At the vdW-DF-cx level, a neutral Te monovacancy (site 1 of 2) in In4Te2SeS (No. 156) (pure-element reservoirs, 32-atom supercell) (remark: doubtful: it includes the strain energy of another functional's geometry) shows a defect formation enthalpy ΔHf of 1.70 eV.

At the PET-OMat-S+D3(BJ) (machine-learned potential) level, a neutral Te monovacancy (site 3 of 3) in Sb4SeTe5 (No. 2) (pure-element reservoirs, 30-atom supercell) shows a defect formation enthalpy ΔHf of 1.71 eV.

At the SevenNet-0 (machine-learned potential) level, a neutral C interstitial in C (Fd-3m) (54-atom cell, from the pure elements) shows a defect formation enthalpy ΔHf of 6.53 eV.

At the DFT (PBE) level, a neutral In monovacancy in cubic spinel zinc indate (pure-element reservoirs, 28-atom supercell) shows a defect formation enthalpy ΔHf of 7.67 eV.